* PH2(tBu) adsorbed on hydroxylated α-Al2O3(0001), with 15.3 bridging OH per nm², molecular adsorption, coverage 0.73 nm⁻²: RPBE-D3//r²SCAN+rVV10 (remark: not checked against measurements) E_slab+ads − E_slab − E_ads,free -0.54 eV
* a-InGaZnO₄ model prepared by cooling at 3 K/ps, O atom (bonded to 1 In and 2 Ga; 2.85 Å from the defect) at an O vacancy (charge 0; the missing O was bonded to 2 In, 1 Ga and 1 Zn; nearest metals Zn at 1.5 Å, In at 1.9 Å, Ga at 2.1 Å, In at 3.0 Å and Ga at 3.6 Å): r²SCAN (remark: not checked against measurements; a learned potential made the glass; includes a lasting rearrangement of the glass; with the core hole its sign may differ) initial-state O 1s core-level shift (CLS) from the mean O binding energy in the defect-free film 0.40 eV, ΔEB(O 1s, initial state) with respect to the same site in the defect-free cell 0.19 eV
* bare (1̄11)-oriented monoclinic HfO₂ surface, ordered monolayer of the carboxylic acid C13H26O2 (R-COOH → RCOO* + H*, R = dodecyl, H* on a surface anion): rev-vdW-DF2 (remark: not checked against measurements; a small difference, which magnifies errors) differential reaction energy per molecule from 2.29 to 4.58 molecules/nm² (negative = favorable) -2.5 eV
* Ru(chd)(CO)3 adsorbed on Ru(0001) precovered with 1.3 chd per nm², 1.59 nm² cell, chd: 1,3-cyclohexadiene: r²SCAN+rVV10//rev-vdW-DF2 (remark: the same calculation in rev-vdW-DF2 missed its lab check on clean surfaces; the search may have missed a lower arrangement of the layer) chemisorption or physisorption energy (negative if bound) -4.35 eV, adsorption energy difference from the bare surface (positive if weaker) 0.04 eV